TiAlN2 (I41/amd), V_N–C complex, C adjacent to 3 Al and 3 Ti | DFT-r2SCAN (remark: not checked against measurements) | binding energy of interstitial C to the vacancy (positive if they attract, without zero-point energy): 6.76 eV | binding energy of interstitial C to the vacancy (positive if they attract, with zero-point energy): 6.79 eV
RhSi (Pnma), V_Rh–C complex, C with 4 Si and 1 Rh neighbors, host Si shifted off the regular lattice positions | r²SCAN+rVV10 on rescaled r²SCAN geometries (remark: not checked against measurements) | binding energy of interstitial C to the vacancy (positive if they attract, without zero-point energy): 1.80 eV | binding energy of interstitial C to the vacancy (positive if they attract, with zero-point energy from r2SCAN): 1.80 eV